- ZrTiAs2 [R-3m]: r2SCAN+SOC V/N 18.8 Å3/atom
- NaAlAsH [P6$_{3}$mc]: PET-MAD-S 1.6 (machine-learned potential) elastic stiffness constant C$_{44}$ 20.52 GPa, isotropic Poisson ratio (VRH) 0.204, speed of sound (longitudinal, polycrystalline) 5.091 km/s, aggregate shear-wave velocity V$_{S}$ 3.105 km/s, Debye temperature Θ$_{D}$ from the average sound velocity 384.8 K